Within GFN1-xTB (tight binding), fcc elemental silver is found to have an incompressibility of 113 GPa. When it is measured, the bulk modulus is 100.7 GPa (300 K).

Within GFN1-xTB (tight binding), a sheet of ZrSSe (+0.5% biaxial strain in its plane) is found to have a lowest q = 0 optical phonon frequency ν_opt (minus sign if imaginary) of 118.5 cm^-1.

Within PBEsol, cubic calcium hafnate (CaHfO3) (Pm-3m) (using the CaTiO3 cell parameters) is found to have a CBM effective mass of 0.43 mₑ.

Within CHGNet 0.3.0+D3(BJ) (machine-learned potential), 1T-HfSe2 (P-3m1) is found to have a lowest q = 0 optical phonon frequency ν_opt (minus sign if imaginary) of 88.65 cm^-1.

Within PBEsol, Nb2CAs MAX phase is found to have a V/N of 14.0 Å3/atom.

BN (Fm-3m) was studied in HSE06@PBE, where its calculated band gap E_g equals 2.20 eV. Experimentally, BN (phase not stated) has a band gap of 6.4 eV (300 K, indirect).

Mn (Fmmm) (at 20 GPa) was studied in PBEsol, where its density of electronic states g(E) within roughly 0.4 eV on either side of the Fermi level equals 1.775 states/eV per atom and its highest spin magnetic moment among all atomic sites equals 0.908 μB. Experimentally, Mn (γ) at ambient pressure has an ordered moment of 2.4 μB (for Mn, antiferromagnetic).

Within PBEsol, rhombohedral Ni3La (R-3m) (uniaxial strain ∥ [1-100]: +1%) (remark: doubtful) is found to have a density of electronic states g(E) within roughly 0.4 eV on either side of the Fermi level of 0.822 states/eV per atom.

orthorhombic Ni2CoSi6 (Immm) (+3% biaxial strain in (001), no Poisson relaxation) was studied in GFN1-xTB (tight binding), where its energy difference ΔE with respect to the unstrained lattice equals 18.76 meV per atom and its mean in-plane stress σ_∥ (positive = tensile) equals 6.077 GPa.

Within HSE06@PBE, orthorhombic K4Ag2AsBi (Amm2) (+3% biaxial strain in (001), no Poisson relaxation) is found to have a calculated direct gap E_g,dir of 1.610 eV.

hexagonal Pt5Ba (P6/mmm) (ε_biax = -0.5% in the (0001) plane) was studied in r²SCAN, where its calculated band gap E_g equals 0.00 eV.

orthorhombic GaCuSiO4 (I2_12_12_1) (at a pressure of 3 GPa) was studied in HSE06, where its calculated direct gap E_g,dir equals 2.178 eV.